Calculations on ordered Zn0.5Cd0.5Se (P4/mmm) with BEEF-vdW (remark: without LO-TO splitting) yield a highest phonon wavenumber at q = 0 (without LO–TO splitting) of 161 cm⁻¹.